compound & space group & functional & remark & result & measured \\
\hline
tetragonal Sn(101) contact on hexagonal K₃As(0001), fit 2 & - & r2SCAN+rVV10 with HSE06 band edges & this method failed a lab check: a barrier's change between two metals on one substrate & φ_Bn -0.261 eV; φ_Bp 0.990 eV & - \\
orthorhombic Zn₂SnO₄(011) [spinel (111)]/chalcopyrite MgGeP₂(100) stack & - & r2SCAN+rVV10 with HSE06 band edges & - & ΔE_v (film relative to the substrate) -1.04 eV; ΔE_c (film relative to the substrate) -0.306 eV & - \\
ML arsenene supported on Mg(0001) & - & r2SCAN+rVV10 & - & ideal work of separation (unrelaxed) 0.433 J/m2; interlayer distance 2.59 Å; work function Φ of the contact 3.80 eV; vacuum level (VL) shift due to the added sheet 0.394 eV & - \\
interface of AlSb₀.₇₅As₀.₂₅ with AlSb₀.₂₅As₀.₇₅ grown on AlAs₀.₅Sb₀.₅(110) & - & HSE06+SOC & - & ΔE_c (second layer relative to the first layer) 0.0248 eV; ΔE_v (first layer relative to the second layer) 0.405 eV; computed band gap E_g of the first layer 1.14 eV; computed band gap E_g of the second layer 1.57 eV & - \\
γ-Y₂Si₂O₇ & P2₁/c & DFT-r2SCAN & - & D_calc 4.05 g cm⁻³; formation energy with respect to competing phases -22 meV/atom; E_coh per atom 6.89 eV per atom & density = 4.04 g/cm³ (γ, theoretical density) \\
RhNbSb & F-43m & r2SCAN+rVV10 & - & net spin moment 0.33 μB per atom & - \\
cubic Rb₂O(100) on cubic Si(111), fit 3 & - & r2SCAN+rVV10 & - & shortest distance across the interface 3.48 Å & - \\
cubic TaC(100) on hexagonal BaAgSb(10-10) & - & r2SCAN+rVV10 & - & shortest distance across the interface 2.27 Å; interface dipole potential step ΔV 0.165 eV & - \\
orthorhombic TiGe₂(111) on cubic YMg(100) & - & r2SCAN+rVV10 & - & ideal work of separation 3.12 J/m2; shortest distance across the interface 2.70 Å; ΔΦ (film relative to the substrate) 1.41 eV & - \\
bcc Nb(110) on monoclinic ScTaO₄(010) & - & r2SCAN+rVV10 & this method failed a lab check: work of separation & ideal work of separation 1.95 J/m2 & - \\
ML WSe₂ supported on TiN(110) & - & r2SCAN+rVV10 & - & ideal work of separation (unrelaxed) 1.06 J/m2; interlayer distance 2.54 Å; work function Φ of the contact 3.08 eV; vacuum level (VL) shift due to the added sheet 0.841 eV & - \\
Im-3m Li(110) on Cmcm CaTi2O4(001) & - & r2SCAN+rVV10 & - & ideal work of separation 1.50 J/m2; shortest distance across the interface 1.87 Å; ΔΦ (film relative to the substrate) 0.326 eV & - \\
hexagonal Ti(0001) on orthorhombic SiS₂(100), fit 3 & - & r2SCAN+rVV10 & this method failed a lab check: work of separation & ideal work of separation 2.74 J/m2 & - \\
tetragonal TeO₂(110)/cubic Si(111) stack & - & r2SCAN+rVV10 with HSE06 band edges & - & ΔE_v (film relative to the substrate) -2.25 eV; ΔE_c (film relative to the substrate) 0.756 eV & - \\
orthorhombic Sr₃As₄(110)/SnSe(010) (Cmcm) stack & - & r2SCAN+rVV10 with HSE06 band edges & - & ΔE_v (film relative to the substrate) -0.419 eV; ΔE_c (film relative to the substrate) 0.222 eV & - \\
LaMg6Ga2 & P4/mmm & DFT-r2SCAN & - & shear modulus μ 34 GPa; modulus of elasticity in tension 84 GPa & - \\
tetragonal BiOF(001)/cubic BaSe(100) stack & - & r2SCAN+rVV10 with HSE06 band edges & - & ΔE_v (film relative to the substrate) -2.60 eV; ΔE_c (film relative to the substrate) -1.07 eV & - \\
I-42d SiO2(101) on P-3m1 CaMg2Bi2(10-11) & - & r2SCAN+rVV10 with HSE06 band edges & - & ΔE_v (film relative to the substrate) -5.79 eV; ΔE_c (film relative to the substrate) 1.47 eV & - \\
P6/mmm HfB2(10-11) on Amm2 BaTiO3(100) & - & r2SCAN+rVV10 & - & shortest distance across the interface 2.09 Å; interface dipole potential step ΔV -0.0924 eV & - \\
hexagonal TaB₂(10-11) on monoclinic CuAl(11-2) & - & r2SCAN+rVV10 & - & ideal work of separation 2.66 J/m2; shortest distance across the interface 2.05 Å; ΔΦ (film relative to the substrate) 0.110 eV & - \\
rhombohedral Ba₂NF(10-14) on cubic SiGe(110) & - & r2SCAN+rVV10 & - & ideal work of separation 1.27 J/m2; shortest distance across the interface 1.69 Å; interface dipole potential step ΔV -2.79 eV & - \\
β′-TaRu(110) contact on hexagonal InN(10-10) & - & r2SCAN+rVV10 with HSE06 band edges & this method failed a lab check: a barrier's change between two metals on one substrate & φ_Bn -0.787 eV; φ_Bp 1.47 eV & - \\
P-3m1 Sm2O2Se(01-11) on F-43m GaAs(110) & - & r2SCAN+rVV10 & - & ideal work of separation 0.710 J/m2; shortest distance across the interface 2.00 Å; interface dipole potential step ΔV -1.16 eV & - \\
AlIn₂N₃ & Cmc2₁ & QSGW & - & QSGW direct band gap 2.93 eV & - \\
CaFe2O4-type SrY₂O₄(001)/cubic BeSe(100) stack & - & r2SCAN+rVV10 with HSE06 band edges & - & ΔE_v (film relative to the substrate) 1.51 eV; ΔE_c (film relative to the substrate) 3.48 eV & - \\
cubic GaP(110) on tetragonal Bi₂OS₂(001), fit 2 & - & r2SCAN+rVV10 & - & ideal work of separation 0.511 J/m2; shortest distance across the interface 2.11 Å; interface dipole potential step ΔV 0.554 eV & - \\
tetragonal La₂O₂Te(101)/tetragonal AlGaAs₂(100) [zincblende (110)] stack & - & r2SCAN+rVV10 with HSE06 band edges & - & ΔE_v (film relative to the substrate) 0.587 eV; ΔE_c (film relative to the substrate) 1.45 eV & - \\
α2-Ti₃Al(0001) on hexagonal Zr(0001) & - & r2SCAN+rVV10 & - & ideal work of separation 3.92 J/m2; shortest distance across the interface 2.80 Å; ΔΦ (film relative to the substrate) 0.0206 eV & - \\
I4/mcm CuAl2(101) on F-43m BeSe(110) & - & r2SCAN+rVV10 & - & shortest distance across the interface 2.28 Å; interface dipole potential step ΔV 0.168 eV & - \\
cubic ZrRu(100) contact on triclinic HfZrO₄(001) [baddeleyite (001)] & - & r2SCAN+rVV10 with HSE06 band edges & this method failed a lab check: a barrier's change between two metals on one substrate & φ_Bn 0.749 eV; φ_Bp 4.62 eV & - \\
hexagonal NbN(10-11) contact on trigonal BaMg₂P₂(0001) & - & r2SCAN+rVV10 with HSE06 band edges & this method failed a lab check: a barrier's change between two metals on one substrate & φ_Bn 0.0811 eV; φ_Bp 1.68 eV & - \\
Cmcm YSi(111) on Fd-3m Si(110) & - & r2SCAN+rVV10 & this method failed a lab check: work of separation & ideal work of separation 2.36 J/m2 & - \\